Calculated properties

When a Cl atom (in Cl4Ta; bonded to Ta; accepting an H bond from O) of the adsorbed product of the step O-H* + TaCl5 → O-TaCl4* + HCl on a-HfO2 (6.7 OH/nm²) (coverage 0.84 per nm²) is calculated with HSE06 ΔSCF on r2SCAN+rVV10 geometries (remark: its lab check passed, but had no case like this; one small patch, and a learned potential made the glass; the product may have lower forms), the EB(Cl 2p3/2) (adsorbate-free surface E_vac = 0, calibrated to one experimental line) is 202.77 eV.

When a Cl atom (in BCl2; bonded to B; one of 2 alike) of reacted BCl3 (split into BCl2F (with F from the slab, with no bond to the surface) and Cl (on Si)) on F-terminated Si(111) (one F per top-layer Si atom) (coverage 0.87 per nm²) is calculated with r2SCAN ΔSCF on r2SCAN+rVV10 geometries (remark: its lab check passed, but had no case like this; an idealized termination; other products may be lower), the EB(Cl 2p3/2) (adsorbate-free surface E_vac = 0, calibrated to one experimental line) is 206.09 eV.

When a Cl atom (bonded to Al of the surface) of reacted SiMe2Cl2 (split into C2H6ClSi (on O) and Cl (on Al)) on clean (0001)-oriented α-Al2O3 surface (coverage 0.73 per nm²) is calculated with r2SCAN ΔSCF on r2SCAN+rVV10 geometries (remark: its lab check passed, but had no case like this; other products may be lower), the EB(Cl 2p3/2) (adsorbate-free surface E_vac = 0, calibrated to one experimental line) is 203.04 eV.

We ran r2SCAN ΔSCF on r2SCAN+rVV10 geometries on a Cl atom (in Cl3In; bonded to In, and to Si of the surface) of reacted InCl3 (inserted into a surface Ge-Si bond) on H:Si0.5Ge0.5(100)-(2×1) with both atoms of every dimer singly H-terminated (coverage 0.82 per nm²) (remark: its lab check passed, but had no case like this; one random arrangement of the alloy; other products may be lower) and found that its EB(Cl 2p3/2) (adsorbate-free surface E_vac = 0, calibrated to one experimental line) is 204.37 eV.

We ran RPBE ΔSCF on r2SCAN+rVV10 geometries on a Cl atom (bonded to W, and to Al of the surface; Cl-W 2.43 Å, Cl-surface Al 2.34 Å; one of 2 alike) of intact adsorbed WOCl4 on bare, unpassivated (110) NiAl (coverage 1.08 per nm²) (remark: its lab check passed, but had no case like this; partly dissociated, with a bond stretched by over 18%) and found that its Cl 2p3/2 core-level binding energy (CLBE, Fermi-level reference, aligned to one measured peak) is 198.97 eV.

We ran PBEsol ΔSCF on r2SCAN+rVV10 geometries on a Cl atom (bonded to Ge, and to Ni of the surface; one of 2 alike) of intact adsorbed GeCl4 on clean (010) face of orthorhombic NiSi (Pnma, shortest axis b) (coverage 0.89 per nm²) (remark: its lab check passed, but had no case like this; the thin slab distorts; the surface is metastable, as it has a lower form; partly dissociated, with a bond stretched by over 18%; at best metastable, as a reacted form is lower) and found that its Cl 2p3/2 core-level binding energy (CLBE, Fermi-level reference, aligned to one measured peak) is 197.99 eV.

We ran r2SCAN ΔSCF on r2SCAN+rVV10 geometries on a Cl atom (bonded to Ti of the surface) of the adsorbed product of the step TiCl4 → TiCl3* + Cl* on clean rutile TiO2(110) surface (coverage 0.87 per nm²) (remark: its lab check passed, but had no case like this; the product may have lower forms) and found that its EB(Cl 2p3/2) (adsorbate-free surface E_vac = 0, calibrated to one experimental line) is 203.93 eV.

When a Cl atom (bonded to Al, and to Zr of the surface; accepting an H bond from O) of intact adsorbed AlCl3 on hydroxyl-covered monoclinic ZrO2(-111) with a bridging OH density of 4.5 × 10¹⁴ cm⁻² (coverage 0.75 per nm²) is calculated with r2SCAN ΔSCF on r2SCAN+rVV10 geometries (remark: its lab check passed, but had no case like this; a bond of the surface opens), the EB(Cl 2p3/2) (adsorbate-free surface E_vac = 0, calibrated to one experimental line) is 203.87 eV.